DFT results

At the RPBE//rev-vdW-DF2 level, the Br-transfer step from adsorbed SiBr(CH3)3 to the Mo(110) surface, SiBr(CH3)3* → Si(CH3)3* + Br* shows an ETS − E(gas-phase reactant) of 0.57 eV.